Computed values

Calculations on ordered Mg0.25Zn0.75O [Cm, #8] (+1.8% shear strain between [010] and [100]) with GGA-PBEsol yield an E(ε) − E(0) of 0.468 meV atom⁻¹ and a shear stress component of 0.708 GPa.